r2SCAN predicts that an In atom (bonded to 5 O; to 4 O without the defect; 3.20 Å from the defect) at interstitial H (charge -1; as a hydroxyl; nearest metals Zn at 2.6 Å, In at 2.7 Å, Ga at 2.7 Å, Zn at 2.8 Å and Ga at 2.9 Å) in amorphous InGaZnO4 of low density (4.75 g/cm³) (remark: not checked against measurements; a learned potential made the glass; metals trap two of the electrons, and in HSE06 such forms are almost never as stable as charge +1; includes a lasting rearrangement of the glass; without the cell's charged background, about 0.2 eV higher per unit of positive charge; with the core hole its sign may differ) has an initial-state In 1s binding-energy shift (relative to its element's mean in the defect-free film) of -0.20 eV and an initial-state In 1s binding-energy shift (relative to the same atom without the defect) of -0.42 eV.